At the r²SCAN level, the Σ83 (735)[11-2] symmetric tilt grain boundary in diamond-cubic Si (remark: from thin grains and few k-points, so it can be tenths of an eV off) shows a topmost occupied level with respect to the bulk VBM of -0.10 eV and a lowest unoccupied state energy referenced to the bulk conduction-band minimum of 0.23 eV. According to PBEsol + Landauer transport, Co at the Σ11 (332) symmetric tilt boundary about [1-10] in fcc Cu (substitutional solute on the Cu site, 0.83 atoms nm⁻²) (remark: the same calculation in r2SCAN missed its lab check on pure metals' clean boundaries; the solute hardly binds there; the solute's site lies off the boundary plane; what a magnetic solute adds depends strongly on the functional; may not be converged) has a solute-induced increase in specific grain boundary resistance of 0.072 fΩ m², a resistance-area product of 0.254 fΩ m², a mean electron reflection probability of 22.2 % and a Landauer conductance per unit area of 0.8732 ×10¹⁵ S/m². According to HSE06 (relaxed in HSE06), N on O's site in amorphous In-Ga oxide (In:Ga = 1:1) (at an O site originally bonded to Ga at 1.82 Å, Ga at 2.01 Å, In at 2.16 Å, In at 2.20 Å) (remark: a learned potential made the glass; not checked against measurements, and a related check on crystals missed; one site in one model; includes a lasting rearrangement of the glass) has an energy of reaction of ½N2 with the oxygen vacancy of charge 0 to give a filled site of charge -1 (Fermi level at the bottom of the conduction band, negative if energetically favourable) of 0.81 eV and an energy of reaction of ½N2 with the oxygen vacancy of charge +2 to give a filled site of charge -1 (Fermi level at the bottom of the conduction band, negative if energetically favourable) of 1.30 eV. According to r2SCAN+rVV10, Sc-doped wurtzite GaN with Sc on 45.8% of cation sites (zero stress, one Ga26Sc22N48 SQS supercell, coherent switching path through the planar layered-hexagonal structure) has a transition-state volume per cation of 23.98 Å^3, an axial ratio c/a at the transition state of 1.286 and a computed bandgap energy (at the transition state) of 1.97 eV. According to r²SCAN, CaZn2Al2 in I4/mmm (remark: not checked against measurements) has an areal ballistic conductance for transport normal to the (001) plane of 0.571 ×10¹⁵ S/m², an areal ballistic conductance for transport normal to the (100) plane of 0.633 ×10¹⁵ S/m², an areal ballistic conductance for transport normal to the (110) plane of 0.635 ×10¹⁵ S/m², an areal ballistic conductance for transport normal to the (101) plane of 0.657 ×10¹⁵ S/m², an areal ballistic conductance for transport normal to the (111) plane of 0.643 ×10¹⁵ S/m² and a mean ballistic G/A, averaged over all planes of 0.638 ×10¹⁵ S/m². At the GGA-PBEsol level, Ag_4 on clean distorted-cubic TaN(100) (lowest-energy flat-lying configuration) (remark: a soft, vacancy-free slab, unlike the real crystal) shows a d_min(Ag-Ag) in the cluster of 2.70 angstrom, a nearest-neighbor distance to a surface N atom of 2.47 angstrom, a net atomic charge summed over the cluster, Bader method of -0.54 e, a Σm_Hirshfeld over the cluster atoms (spin only) of 0.0 μ_B and a binding energy of the cluster to the surface, relative to the free cluster in the same frozen geometry (positive if bound) of 4.22 eV. At the r²SCAN level, a Zn atom (bonded to 4 O at 1.99 to 2.04 Å) in amorphous indium zinc oxide with an atomic In:Zn ratio of 1:1 (defect-free quenched configuration #2) (remark: such values missed their lab check; a learned potential made the glass) shows a ⁶⁷Zn quadrupole coupling C_Q (eQV_zz/h) of 15.4 MHz and an asymmetry parameter of the nuclear quadrupole interaction of 0.68. According to GGA-PBEsol, the Σ43 (335)[1-10] symmetric tilt grain boundary in CsCl-type RuAl (remark: not checked against measurements; may depend on the cell's size) has a GB energy of 1.390 J/m^2. At the HISS level, a vacancy of Ga in wurtzite GaN in P63mc (net spin 0 μB at charge +1 and 1 μB at charge 0, in a metastable form at charge 0) (remark: the spin is unsure; may be a broken-symmetry spin state; this method missed its lab check) shows a (1+/0) donor level above the valence band of 1.28 eV and a donor ionization energy (1+/0) of 2.78 eV. At the r²SCAN level, substitutional N on the O site in amorphous In-Zn-O (In:Zn = 1:5) (charge +1, as N bonded to an O, with O bonded to Zn at 2.00 Å, Zn at 2.03 Å, and N bonded to Zn at 1.94 Å, Zn at 1.97 Å, Zn at 2.14 Å) (remark: a learned potential made the glass) shows an O–N distance of 1.553 angstrom, a harmonic wavenumber of the highest localised defect vibration (host immobilised) of 700 cm-1, an AIM charge q(O) of that atom of -0.88 e and an AIM charge q(N) of that atom of -0.86 e. According to r²SCAN, the Ir_Ga defect in rhombohedral Ga1 In1 O4 Zn1 in R3m has a minimum Ir–O interatomic distance in charge state 0 of 1.97 angstrom, an off-center displacement of Ir (charge state 0) of 0.36 angstrom, a minimum Ir–O interatomic distance in charge state -1 of 1.97 angstrom and an off-center displacement of Ir (charge state -1) of 0.55 angstrom. According to CCSD(T)//ωB97X-D3(BJ), gaseous AlHBr (name: bromohydridoaluminium) (remark: not checked against measurements) has a vertical ionization potential of 8.14 eV, an E(neutral) − E(anion) with both at the neutral equilibrium geometry of 1.30 eV, an AEA of 1.74 eV and a vertical detachment energy of the anion of 2.14 eV. According to HSE06 on r2SCAN+rVV10 geometries, polar orthorhombic (Pca2_1) ZrO2, Y on 6.25% of cation sites, Sc on 6.25% of cation sites, compensating O vacancies on 3.12% of O sites (zero stress, single Zr28Y2Sc2O62 SQS cell, homogeneous polarization switching with polar and spacer layers interchanged) (remark: a more distorted form of the stress-free polar phase is lower) has a computed bandgap energy (at the transition state) of 5.31 eV. At the rev-vdW-DF2 level, the reaction Ru(EtCp)(dmpd)* + H* → Ru(dmpd)* + EtCpH* on Ru(0001) precovered with 5.0 H per nm² (1.59 nm² cell, EtCpH: 1-ethylcyclopentadiene, dmpd: 2,4-dimethylpentadienyl) (remark: this method missed its lab check on clean surfaces' barriers; the search may have missed a lower arrangement of the layer; the path may rise further; only an estimate, as no saddle converged) shows an activation energy relative to the separately adsorbed reactants of 1.14 eV. At the r²SCAN level, oxygen-deficient, yttrium-doped ZrO2 in the polar Pca21 structure (compensating vacancies on 3.12% of O sites, dopants on 12.5% of cation sites and filling adjacent cation layers one by one along the c axis) (σ = 0, Zr28Y4O62 supercell) (remark: the polar phase is strongly distorted) shows an average high-frequency dielectric constant ε∞ of 4.86. According to rev-vdW-DF2//r2SCAN+rVV10, the reaction ZrBr2* + 2 F* → Zr vacancy + ZrF2Br2(g) at a top Zr atom (originally bonded to already come out onto the surface, 6.4 Å from its site, and has 6 F) on F-covered monoclinic ZrO2(-111), 18.0 F atoms/nm² (with surface reconstruction, 1.33 nm² surface cell) (remark: not checked against measurements; the surface has many rebuilt forms, and lower ones may exist; the surface is metastable, as it has a lower form) has an energy to desorb the etch product of 1.93 eV. At the DD-r2SCAN level, the Ni_i defect in 4H-SiC (net magnetization 1 μB (q = +1), 0 μB (q = 0)) (remark: such values missed their lab check) shows a structural relaxation energy of the q = +1 state from the atomic positions of the q = 0 state of 0.38 eV, a SHR in charge state +1, from the geometry of charge state 0 of 8.4, an accepting-mode phonon energy ħΩ for charge state +1, along the +1/0 configuration coordinate of 39 meV, a structural relaxation energy of the q = 0 state from the atomic positions of the q = +1 state of 0.45 eV, a SHR in charge state 0, from the geometry of charge state +1 of 8.9 and an accepting-mode phonon energy ħΩ for charge state 0, along the +1/0 configuration coordinate of 44 meV. According to B2GP-PLYP-D3(BJ)//ωB97X-D3(BJ), the gas-phase dissociative electron attachment e⁻ + Rh(acac)(C2H4)2 → Rh(C2H4)2 + acac⁻ (acac: acetylacetonato) (remark: not checked against measurements) has a thermodynamic threshold (T = 0 K) of 1.15 eV. At the r²SCAN level, interstitial H in a stack of monoclinic HfO2(010) sandwiched between Mo(110) electrodes (depth in electrode 3.2 Å (from interface 1), sheet density 9.4×10¹³ cm⁻²) (remark: one site in one model) shows a shortest bond length of the H atom, to Mo of 1.85 angstrom and a net atomic charge of H from Bader analysis of -0.55 e. At the r2SCAN+rVV10 level, a free-standing (110) slab of monoclinic (P21/c) HfO2 with 3 cation layers (bare surfaces) (remark: not checked against measurements; it may have no barrier to the lower form; only metastable) shows a mean cation–O bond length for 2-coordinate O on the higher-vacuum-level side of 2.00 angstrom, an average partial charge (Bader) of O with cation coordination number 2 at the higher-vacuum-level termination of -1.25 e, a mean cation–O bond length for 3-coordinate O on the higher-vacuum-level side of 2.12 angstrom and an average partial charge (Bader) of O with cation coordination number 3 at the higher-vacuum-level termination of -1.31 e. According to scalar-relativistic r2SCAN, a free pair of neutral chromium and selenium atoms (lowest state found, impact parameter b = 0, vs. Ecm) (remark: not checked against measurements) has a r_min at 1 eV of 1.719 angstrom, a r_min at 3 eV of 1.647 angstrom, a r_min at 10 eV of 1.491 angstrom, a r_min at 30 eV of 1.282 angstrom, a r_min at 100 eV of 1.020 angstrom and a r_min at 300 eV of 0.787 angstrom. At the r2SCAN-D4//ωB97X-D3(BJ) level, gaseous BH(CO) (name: carbonylhydridoboron) (remark: the singlet is spin-contaminated, so the true gap is probably about twice this) shows a S–T gap E_singlet − E_triplet (without ZPVE) of 0.20 eV. According to transition-state theory on optB88-vdW//r2SCAN+rVV10, the reaction O-H* + HfCl4 → O-HfCl3* + HCl at a full inhibitor layer of (dimethylamino)trimethylsilane (bound by SiMe3(NMe2) + H* → SiC3H9* + C2H7N; 2.5 per nm²), less one molecule per cell, on amorphous Si2N2O with 1.7 NH2, 3.4 OH and 3.4 NH per nm² (1.18 nm² cell, gas at 10 Pa) (remark: not checked against measurements; its edge-sharing tetrahedra may be unusually reactive; no saddle was found; one patch of a glass that a learned potential made; the products lie above the transition state; the slab has a lower form; with estimated vibrations) has a log10 of the net rate per site in s⁻¹ at 150 °C, ignoring competing reactions of 4.0, a log10 of the net rate per site in s⁻¹ at 250 °C, ignoring competing reactions of 3.5 and a log10 of the net rate per site in s⁻¹ at 350 °C, ignoring competing reactions of 2.8. According to LDA on rescaled PBEsol geometries, the step along [1-10] on the (110) surface of cubic Mo in Im-3m (non-reconstructed (9 9 -2) vicinal slab, 1 ML step height, 14.1 Å terrace width) (remark: the same calculation in r2SCAN+rVV10 missed its lab check) has a formation energy per step-edge period of 818 meV and a step line energy of 185.8 meV/Å. At the r2SCAN + spin-orbit coupling level, monoclinic Nb2 Se1 in C2/m (r2SCAN-relaxed structure, b < c < a) shows a resistivity scaling figure of merit ρλ (constant-λ approximation, from orientation-averaged σ) of 26.7 ×10⁻¹⁶ Ω m². According to r²SCAN, an O atom (bonded to 1 In and 2 Ga; 3.19 Å from the defect) at interstitial H (charge +1; as a hydroxyl; nearest metals Ga at 2.4 Å, Ga at 2.4 Å, Ga at 2.7 Å, Ga at 2.8 Å and Ga at 3.2 Å) in amorphous InGaZnO_x (In/Ga/Zn molar ratio 1/2/1) (remark: such values missed their lab check; a learned potential made the glass; includes a lasting rearrangement of the glass) has a ¹⁷O QCC (C_Q) of 5.43 MHz and an asymmetry parameter of the nuclear quadrupole interaction of 0.58. At the HSE level, the Al_Si defect in alpha-quartz SiO2 (net magnetization 1 μB (q = 0), 0 μB (q = -1)) (remark: such energies were too low in their lab check) shows a vertical optical emission energy, conduction band to defect, charge 0 before capture of 5.18 eV, an E_opt (vertical), electron photoionization to the conduction band from charge -1 of 7.25 eV, a vertical luminescence energy for valence-band hole capture, initial defect charge -1 of 0.57 eV and a vertical excitation energy from the VBM to the defect level, initial charge state 0 of 2.64 eV. According to rev-vdW-DF2 on r2SCAN+rVV10 geometries, one Ar atom in amorphous organosilicate dielectric (SiCOH) containing one -CH3 group per silicon atom (simulated as Si22C22O33H66) (at the bottleneck of one simulation cell, centered 1.78 Å from the nearest atom of the unperturbed glass, shortest guest–host contact Ar···H 2.56 Å) (remark: not checked against measurements; the glass is a bond-switching model) has a permeation energy barrier ΔE_perm (top of the easiest pathway through the glass, with the free gas as zero) of 0.58 eV and an Ea for diffusion (highest transition state on the easiest route through the glass vs. the most stable site) of 0.71 eV. According to r2SCAN-D4/SMD//B3LYP-D4 with no outer waters, the aqueous conversion of [Bi(OH)2(H2O)4]⁺ (roughly octahedral, singlet) to [Bi(OH)2(H2O)3]⁺ (square pyramidal, singlet) (water gained or lost referenced to the liquid) (remark: not checked against measurements) has a standard Gibbs energy change (ΔG°, 25 °C) of -11.0 kJ mol⁻¹. According to r2SCAN+rVV10, the etch step *AlCl + *OH + HCl(g) → *AlCl-Cl + H2O(g) (HCl turning OH into H2O) on chlorinated α-Al2O3(0001), with 5.1 terminal Cl and 5.1 bridging OH per nm² (1.37 nm² cell) (remark: not checked against measurements; the product is barely a minimum) has a final-state energy before desorption, relative to the separated reactants of 1.18 eV. At the r2SCAN+rVV10 on rev-vdW-DF2 geometries level, an ordered monolayer of the phosphonic acid C4H11O3P (R-PO(OH)2 → RPO3* + H2, R = butyl) on bare Co(0001) substrate (3.81 molecules per square nanometre, with 1 in the computational cell) (remark: not checked against measurements; uncertain by about 0.2 μB) shows a FM slab spin moment difference, coated minus uncoated of 0.6 μB per molecule. At the harmonic transition-state theory on r2SCAN+rVV10//rev-vdW-DF2 level, SiH3Cl(ads) → SiH2Cl(ads) + H(ads) on MoSi2(112) (tetragonal, Si termination, F precoverage 14.5 nm⁻²) (1.24 nm² surface supercell) (remark: the same calculation in rev-vdW-DF2 missed its lab check on clean surfaces' barriers; the layer has a lower arrangement that the search missed; the surface itself rearranges; the layer rearranges into a higher form than its reference, and a lower one may exist; may include a further rebuilding of the surface) shows a log10 of the reactive sticking probability at 300 °C, assuming no blocking by the layer of -11.4.